Calculations on TaMn4Ru [F-43m] (+2% biaxial strain in the (111) plane, other dimensions held) with rVV10 yield an electronic DOS in a window of about ±0.2 eV centered on the Fermi energy of 1.127 states/eV per atom, a strain energy of 18.04 meV atom⁻¹ and a mean in-plane stress σ∥ (positive = tensile) of 11.21 GPa.
Calculations on YPtGe [P63mc] with rev-vdW-DF2 yield an electronic DOS in a window of about ±0.2 eV centered on the Fermi energy of 0.565 states/eV per atom.
Calculations on YCuSn [P63mc] (on the lattice of YAuSn) with HISS+SOC yield an electronic DOS in a window of about ±0.2 eV centered on the Fermi energy of 0.103 states/eV per atom.
With optPBE-vdW, we obtain for V3S5Se [P3m1] an electronic DOS in a window of about ±0.2 eV centered on the Fermi energy of 0.456 states/eV per atom, a spin polarization near the Fermi level of -58.77 % and a maximum atom-resolved spin moment of 0.848 Bohr magnetons.
Calculations on YCu2Ga2 [I4/mmm] (on the lattice of YZn2Ga2) with WC yield an electronic DOS in a window of about ±0.2 eV centered on the Fermi energy of 0.477 states/eV per atom.
With HSE06+D3(BJ), we obtain for NbCdBr4 [C2/m] an electronic DOS in a window of about ±0.2 eV centered on the Fermi energy of 0.519 states/eV per atom.
Calculations on SrMo2Si2C [P4/mmm] (+1.2% shear strain between [100] and [001]) with vdW-DF3-opt1 yield an electronic DOS in a window of about ±0.2 eV centered on the Fermi energy of 0.484 states/eV per atom.
Calculations on MgRuSn [Pmmm] (on the lattice of MgRuGa) with r2SCAN-L yield an electronic DOS in a window of about ±0.2 eV centered on the Fermi energy of 0.388 states/eV per atom and an average Fermi velocity of 7.598 10⁵ m/s.
With r²SCAN, we obtain for Zr4GeSi [I422] (-4.5% biaxial strain in the (100) plane, other dimensions held) an electronic DOS in a window of about ±0.2 eV centered on the Fermi energy of 0.407 states/eV per atom, a strain energy of 87.20 meV atom⁻¹ and a mean in-plane stress σ∥ (positive = tensile) of -17.43 GPa.
Calculations on Ge3S2Se2Te2 [P3m1] (on the lattice of Hf3S2Se2Te2) with rVV10 yield an electronic DOS in a window of about ±0.2 eV centered on the Fermi energy of 0.679 states/eV per atom.
With r²SCAN, we obtain for Ge3C [R-3m] (+2.4% biaxial strain in the (0001) plane) an electronic DOS in a window of about ±0.2 eV centered on the Fermi energy of 0.047 states/eV per atom, a strain energy of 13.07 meV atom⁻¹ and a mean in-plane stress σ∥ (positive = tensile) of 4.848 GPa.
With GGA-PBEsol, we obtain for Ba2Au [P-3m1] an electronic DOS in a window of about ±0.2 eV centered on the Fermi energy of 0.776 states/eV per atom, an average Fermi velocity of 4.421 10⁵ m/s, a Voigt–Reuss–Hill shear modulus of 6.19 GPa, a polycrystalline Young's modulus (Hill) of 16.06 GPa, a c11 of 28.15 GPa and a c12 of 9.69 GPa.
Calculations on AgLiCdO2 [P3m1] (on the lattice of NaLiCdO2) with r2SCAN+D4 yield an electronic DOS in a window of about ±0.2 eV centered on the Fermi energy of 0.408 states/eV per atom.
With LDA, we obtain for WNbS2Se2 [P-6m2] an electronic DOS in a window of about ±0.2 eV centered on the Fermi energy of 0.496 states/eV per atom.
With HSE, we obtain for NbMnRuIr [F-43m] (+1% biaxial strain in the (111) plane) an electronic DOS in a window of about ±0.2 eV centered on the Fermi energy of 0.116 states/eV per atom, a spin polarization near the Fermi level of -7.82 %, a maximum atom-resolved spin moment of 4.295 Bohr magnetons, a strain energy of 4.260 meV atom⁻¹ and a mean in-plane stress σ∥ (positive = tensile) of 4.503 GPa.
With OFR2, we obtain for HfCu2Zn [P4/mmm] (on the lattice of HfIr2Zn) an electronic DOS in a window of about ±0.2 eV centered on the Fermi energy of 0.842 states/eV per atom.